r2SCAN with spin–orbit coupling run on monoclinic FeCoNi4 (P21/m, monoclinic) finished: orbital moments (spins along [1 0 −4], Fe) = 0.052 μB, orbital moments (spins along [1 0 −4], Co) = 0.082 μB, orbital moments (spins along [1 0 0.12], Fe) = 0.053 μB, orbital moments (spins along [1 0 0.12], Co) = 0.076 μB